DFT results

With DD-RSH-CAM, we obtain for Pb on W's site in 2H-WS2 in P63/mmc a lowest stable charge of -2 e.

Calculations on Cu on Al's site in YAl3N4 in Cm (an ordered alloy, on the 2a site with 4 N neighbours at a mean 1.96 Å) with r2SCAN with HSE06 band edges (remark: this method missed its lab check) yield a lowest stable charge of -2 e.

With r2SCAN with HSE06 band edges, we obtain for the P interstitial (P_i) in AlAs (remark: a lower state may be missing; a further charge may be stable) a lowest stable charge of -1 e.

With r2SCAN with HSE06 band edges, we obtain for the Zn interstitial (Zn_i) in ordered Sc0.125Al0.875N in #8 (ordered phase of the alloy) (remark: a charge may not be stable; a lower state may be missing) a lowest stable charge of -2 e.

With DD-RSH-CAM, we obtain for interstitial As in zinc-blende ZnSe in F-43m (remark: a lower state may be missing; a further charge may be stable; this method missed its lab check) a lowest stable charge of -1 e.

With HSE, we obtain for Ba on Ge's site in zinc-blende GeSi in F-43m (remark: a further charge may be stable; a charge may not be stable) a lowest stable charge of -2 e.

Calculations on Ga-site C (C_Ga) in GaP with DD-RSH-CAM (remark: a charge may not be stable; this method missed its lab check) yield a lowest stable charge of -2 e.

With DD-RSH-CAM, we obtain for Ti-site Ru (Ru_Ti) in tausonite (O3SrTi) a lowest stable charge of -2 e.